crystal  symmetry  system  functional  remark  result
amorphous InGaZnO4 of low density (4.75 g/cm³)  -  O atom (bonded to 3 In and 1 Ga; 3.16 Å from the defect) at interstitial H (charge -1; as a hydroxyl; nearest metals In at 2.5 Å, Zn at 2.6 Å, In at 2.8 Å, Zn at 2.8 Å and Zn at 2.8 Å)  LAK on r2SCAN geometries  such values missed their lab check; a learned potential made the glass; metals trap two of the electrons, and in HSE06 such forms are almost never as stable as charge +1; includes a lasting rearrangement of the glass  quadrupole coupling C_Q of ¹⁷O 3.22 MHz
Si  Fd-3m  C_i at the core of the undissociated screw dislocation, Burgers vector 1/2⟨110⟩, line along ⟨110⟩, core structure: glide set, reconstructed with a double period, one defect per 15.4 Å of line  r2SCAN  this method missed its lab check  binding energy to the dislocation (positive if they attract, Fermi level 0.21 eV above the valence band) 2.17 eV; binding energy to the dislocation (positive if they attract, Fermi level 0.57 eV above the valence band) 2.17 eV
hydroxylated monoclinic ZrO2 (-111) surface with a bridging OH density of 4.5 nm⁻²  -  HfCl4 adsorbed on a full inhibitor layer of acetylacetone (enol) (bound by Hacac + OH* → C5H7O2* + H2O; 3.0 per nm²), 1.33 nm² periodic slab model  rev-vdW-DF2//r2SCAN+rVV10  not checked against measurements; the adsorbed precursor has a lower state, perhaps behind a barrier  molecular adsorption energy (negative if bound) -0.32 eV
hydroxylated m-HfO2(-111) slab with 2.3 singly coordinated and 2.3 bridge-bonded OH groups per nm² of surface  -  Cl atom (in Cl3Si; bonded to Si, and to Hf of the surface; one of 2 alike) of reacted SiCl4 (split into Cl3Si (on Hf and O) and Cl (on Hf)), adsorbed at an areal density of 0.76/nm²  r2SCAN ΔSCF on r2SCAN+rVV10 geometries  its lab check passed, but had no case like this; other products may be lower  core-level Cl 2p3/2 binding energy (from the vacuum level of the adsorbate-free surface, calibrated to one measured line) 204.77 eV
uncovered (111) face of CoSi2 with a terminal silicon–cobalt–silicon trilayer  -  C atom (in CH3; bonded to 3 H, and to Si of the surface; one of 2 alike) of reacted AlMe3 (split into CH3Al (on Co and Si) and 2 × CH3 (on Si)), adsorbed at an areal density of 0.91/nm²  r2SCAN ΔSCF on r2SCAN+rVV10 geometries  not checked against measurements; other products may be lower  core-level C 1s binding-energy shift (relative to C bonded to 3 H and Al in gaseous AlMe3, after adding the adsorbate-free surface's work function) -0.83 eV; initial-state part of the C 1s shift (relative to C bonded to 3 H and Al in gaseous AlMe3, after adding the adsorbate-free surface's work function) 1.72 eV; final-state (screening) part of the C 1s shift (relative to C bonded to 3 H and Al in gaseous AlMe3, after adding the adsorbate-free surface's work function) -2.55 eV
the reaction SiOC(CH3)(CHC(CH3)(O))* → acac* + Si* on Mo(110)  -  acac: acetylacetonate  optB88-vdW//rev-vdW-DF2  not checked against measurements  reaction energy (each species adsorbed separately) -1.09 eV
AlEt3 adsorbed on dried amorphous SiO2, with strained, exposed Si and 1.4 free OH per nm²  -  non-dissociative adsorption, θ = 0.69 nm⁻²  r2SCAN+rVV10  one small patch, and a learned potential made the glass; the surface is metastable, as it has a lower form; at best metastable, as a reacted form is lower in r2SCAN+rVV10  net Bader charge on the adsorbate 0.04 e; vacuum level shift on adsorption 0.27 eV
clean (0001) surface of ruthenium  -  reaction HfCpCl3 → C5H4Cl3Hf* + H* (by C-H scission; HfCpCl3 = trichloro(cyclopentadienyl)hafnium), 1.01 nm² periodic slab model  r2SCAN+rVV10  not checked against measurements  reaction energy (from the separated reactants to the adsorbed products, with the surface annealed) -3.08 eV